PET-OMat-S (machine-learned potential) gives LuBiC3N6 (R3) (+2% biaxial strain in the (0001) plane) an elastic strain energy of 3.182 meV per atom and an average in-plane stress (tensile positive) of 1.503 GPa.